First-principles data

derived from HSE06+D3, and from the study of self-trapping (r²SCAN, with the carrier's self-interaction removed), with any spin-orbit correction run on KTaB₂O₆ in Pmn2₁ finished: calculated band gap, with any spin-orbit shift, less the depth of the self-trapped hole's level = 2.49 eV